r2SCAN run on Ca₂IrRu₃Si₄ [P4₂/mcm, tetragonal] finished: volume = 16.8 Å³ per atom
VASP (PBEsol with hybrid band edges) run on silicon doped with 10^15 boron atoms/cm³ and 10^19.2 carbon atoms/cm³ at a growth temperature of 850 °C finished: log10 of the holes per cm³ = 15.00, supersaturation = 1.18 eV
PBEsol run on AlLa₂Rh₂ [C2/c, monoclinic] finished: energy of formation = -0.76 eV per atom
r2SCAN run on NTi₂Zn MAX phase, (10-13) surface plane finished: surface energy = 2.08 J/m²
HSE06 run on Cl₆LiRb₂Sc [Fm-3m, cubic] finished: theoretical least direct gap = 5.35 eV
HSE06 run on NbO₂Br (niobium dioxide bromide) [P4mm, tetragonal] finished: theoretical least direct gap = 2.80 eV
PBE run on Ba₃Ca₂LaSi₃ [P4/nmm, tetragonal] finished: net moment = 0.08 μB per atom
HSE06+D3 run on Cl₁₂Hg₃Li₂Pb [C2/m, monoclinic] finished: theoretical band gap = 2.41 eV